Simulation summary

Task: estimate the rev-vdW-DF2 result for SiH3CH3* on Si-terminated RhSi(011) (MnP prototype, b < a < c) at a preadsorbed Si coverage of 12.6 nm⁻² (lateral cell area: 1.58 nm²) (remark: the search may have missed a lower arrangement of the layer).
Answer: net Bader charge on the adsorbate -0.03 e, work function change on adsorption -0.03 eV and highest harmonic wavenumber of the adsorbate 3018 cm-1

Q: What does rev-vdW-DF2 give for IrCl3 adsorbed on the Ir(111) surface precovered with 4.8 × 10^14 C2H5/cm² (lateral cell area: 1.03 nm²)?
A: The net Bader charge on the adsorbate is -0.62 e, the work function change on adsorption is 0.54 eV and the highest harmonic wavenumber of the adsorbate is 344 cm-1.

Q: What does rev-vdW-DF2 give for atomic I adsorbed on Ru(0001) precovered with 2.9 tmm per nm² (1.02 nm² cell, tmm: trimethylenemethane)?
A: The net Bader charge on the adsorbate is -0.24 e, the work function change on adsorption is 0.06 eV and the highest harmonic wavenumber of the adsorbate is 118 cm-1.

Q: What does rev-vdW-DF2 give for CH3CH(CH2)NC(CH3)NCH(CH3)CH3 on Co/Si-terminated CoSi(100) in the presence of preadsorbed silicon (15.4 × 10¹⁴ atoms/cm²) (lateral cell area: 1.56 nm²) (remark: the surface itself rearranges; the layer rearranges into a lower form than its reference; an adsorbed state may be short-lived; the layer is metastable)?
A: The net Bader charge on the adsorbate is -1.47 e, the work function change on adsorption is -1.11 eV and the highest harmonic wavenumber of the adsorbate is 3106 cm-1.

Task: estimate the rev-vdW-DF2 result for CH2OH on the Al/Ru-terminated (110) surface of RuAl.
Answer: net Bader charge on the adsorbate -0.51 e, work function change on adsorption (one adsorbate per 1.01 nm²) -0.46 eV and highest harmonic wavenumber of the adsorbate 3507 cm-1

Q: What does rev-vdW-DF2 give for SiH3SiHSiH3 adsorbed on Ni-terminated δ-Ni2Si(100) (axes b < a < c) precovered with 2.9 PF3 per nm² (1.05 nm² cell) (remark: the layer rearranges into a higher form than its reference, and a lower one may exist; an adsorbate has partly split)?
A: The net Bader charge on the adsorbate is 0.50 e, the work function change on adsorption is -0.25 eV and the highest harmonic wavenumber of the adsorbate is 2206 cm-1.

Q: What does r2SCAN+rVV10 give for CoCp2 adsorbed on GaN(0001), with NH2 on three in four of the top Ga atoms and NH3 on the rest (not dissociated, surface concentration 0.95E14 cm-2) (remark: the slab has an unscreened polarization field)?
A: The net Bader charge on the adsorbate is 0.02 e, the vacuum level shift on adsorption is -0.19 eV and the magnitude of the adsorbate's Hirshfeld spin moment is 0.99 μB.

Q: What does r2SCAN+rVV10 give for TaCl5 adsorbed on hydroxylated monoclinic HfO2(001), with 7.6 bridging OH per nm² (coverage 0.95 per nm², intact)?
A: The net Bader charge on the adsorbate is -0.23 e and the vacuum level shift on adsorption is 1.05 eV.

Task: estimate the r2SCAN+rVV10 result for SiMe2(NMe2)2 adsorbed on hydroxylated β-Ga2O3(010), with 5.8 terminal OH and 5.8 bridging OH per nm² (not dissociated, surface concentration 0.73E14 cm-2).
Answer: net Bader charge on the adsorbate 0.08 e and vacuum level shift on adsorption -0.39 eV

Task: estimate the rev-vdW-DF2 result for Mo(C6H6) adsorbed on the Si-terminated Mo3Si(110) surface precovered with 17.7 Si atoms/nm² (lateral cell area: 1.35 nm²) (remark: the search may have missed a lower arrangement of the layer).
Answer: net Bader charge on the adsorbate 0.39 e, work function change on adsorption -0.80 eV and highest harmonic wavenumber of the adsorbate 3117 cm-1

Task: estimate the rev-vdW-DF2 result for atomic F on Al3Ti(110), Al termination, precovered by 15.0 F per nm² (lateral cell area: 1.4 nm²) (remark: the surface itself rearranges; the layer rearranges into a higher form than its reference, and a lower one may exist; an adsorbed state may be short-lived; the layer has a lower arrangement that the search missed; may include a further rebuilding of the surface).
Answer: net Bader charge on the adsorbate -0.91 e, work function change on adsorption 0.04 eV and highest harmonic wavenumber of the adsorbate 456 cm-1

Q: What does rev-vdW-DF2 give for SiH3SiHSiH3 adsorbed on Si-terminated tetragonal WSi2(112) precovered with 9.6 CO per nm² (1.24 nm² cell) (remark: the surface itself rearranges; the layer rearranges into a lower form than its reference; the layer has a lower arrangement that the search missed; the search may have missed a lower arrangement of the layer; may include a further rebuilding of the surface; the layer is metastable)?
A: The net Bader charge on the adsorbate is 0.29 e, the work function change on adsorption is -0.08 eV and the highest harmonic wavenumber of the adsorbate is 2183 cm-1.